First-principles data

V₂WMoSi₈ in P2/m, Hf_V (site 2 of 2), 1 in every 4 substituted; HSE12s+SOC; density of states within about 0.4 eV of the Fermi level 0.244 states/eV per atom
Sc₂Pt₂Ga₃Al in Cm, Sc_Pt⁰ (next to 1 Al, 5 Ga and 3 Sc), 32-atom supercell; BEEF-vdW; density of states within about 0.4 eV of the Fermi level 0.466 states/eV per atom
TiCuAl₆ in P4/mmm, Mg_Ti, 1 in every 4 substituted; r2SCAN; density of states within about 0.4 eV of the Fermi level 0.431 states/eV per atom
Ru₃Pt₅ in P4/mmm; optB86b-vdW; density of states within about 0.4 eV of the Fermi level 1.316 states/eV per atom
Pd₃Sn in I4/mmm, Sn_Pd⁰ (site 2 of 2), 32-atom supercell; OFR2; density of states within about 0.4 eV of the Fermi level 0.433 states/eV per atom
PtTiNb₂S₈ in P3m1; EV93; density of states within about 0.4 eV of the Fermi level 0.359 states/eV per atom
Cu₂In₃Ga in P4̄m2; PBEsol; density of states within about 0.4 eV of the Fermi level 0.316 states/eV per atom
A15 V₃Au, La_V, 1 in every 24 substituted; HSE06; density of states within about 0.4 eV of the Fermi level 0.760 states/eV per atom
B2 TiRu in Pm-3m; r2SCAN+D3(BJ); density of states within about 0.4 eV of the Fermi level 0.247 states/eV per atom
Cu₅ZnO₈ in F4̄3m; r2SCAN+D4; density of states within about 0.4 eV of the Fermi level 0.349 states/eV per atom; spin polarisation near the Fermi level 56.54 %; largest spin moment on one atom 0.949 μB
Ta₂Si in I4/mcm; MVS; density of states within about 0.4 eV of the Fermi level 0.488 states/eV per atom
SnPt₃Se₈ in P3̄m1, Pt_Se⁰ (site 1 of 4), 36-atom supercell; r2SCAN+D3(BJ)-ATM+SOC; density of states within about 0.4 eV of the Fermi level 0.119 states/eV per atom
La₂CuO₄ in Cmce, Al_Cu, 1 in every 4 substituted; PBEsol; density of states within about 0.4 eV of the Fermi level 0.088 states/eV per atom
Pd₂Cu₄Ag in Cm; SOGGA; density of states within about 0.4 eV of the Fermi level 0.317 states/eV per atom; energy of mixing from Pd2Ag5 and Pd2Cu5 in the C2/m structure 37.89 meV/atom
half-Heusler YbNiSb, Yb_Ni⁰, 24-atom supercell; r2SCAN (remark: 4f moments left out); density of states within about 0.4 eV of the Fermi level 0.779 states/eV per atom; spin polarisation near the Fermi level -2.14 %; net spin moment of the cell 0.275 μB; largest spin moment on one atom 0.031 μB
Sc3ZnO in Pm-3m, neutral Sc vacancy, 40-atom cell; HSE06; density of states within about 0.4 eV of the Fermi level 0.336 states/eV per atom
Co₃Pd₂CuSe₈ in R3m, Pt_Pd (4-fold site), 1 in every 4 substituted; r2SCAN; density of states within about 0.4 eV of the Fermi level 0.415 states/eV per atom
Sr₄Ru₂CoNiSi₄ in I4̄2m; r2SCAN+rVV10; density of states within about 0.4 eV of the Fermi level 0.538 states/eV per atom; energy of mixing from Sr2RuCoSi2 and Sr2RuNiSi2 in the P-4m2 structure -1.367 meV/atom
FeCoSi in P6̄2m, Ni_Co, 1 in every 9 substituted; PBEsol; density of states within about 0.4 eV of the Fermi level 0.878 states/eV per atom; spin polarisation near the Fermi level -50.82 %; net spin moment of the cell 23.58 μB; largest spin moment on one atom 2.215 μB
TaW₄Mo in P2₁/m; r2SCAN+rVV10; density of states within about 0.4 eV of the Fermi level 0.393 states/eV per atom
rhombohedral Bi in R-3m, Al substituting for Bi, 1 in 32; PBEsol (remark: doubtful); density of states within about 0.4 eV of the Fermi level 0.331 states/eV per atom
Mo₂VO₆ in P4₂/mnm, v_O⁰ (site 1 of 2), 36-atom supercell; r2SCAN+rVV10; density of states within about 0.4 eV of the Fermi level 0.398 states/eV per atom; spin polarisation near the Fermi level 45.95 %; net spin moment of the cell 8.803 μB; largest spin moment on one atom 1.371 μB
TiHf2TaSe8 in C2/m, P substituting for Se (next to 1 Hf and 2 Ta), 1 in 24; LDA; density of states within about 0.4 eV of the Fermi level 0.357 states/eV per atom
CoPt3Ni2Al6 in C2/m, Cd substituting for Al (next to 2 Co, 2 Ni and 4 Pt), 1 in 12; AM05 (remark: not the ground state); density of states within about 0.4 eV of the Fermi level 0.459 states/eV per atom; spin polarisation near the Fermi level -9.92 %; net spin moment of the cell 1.672 μB; largest spin moment on one atom 0.758 μB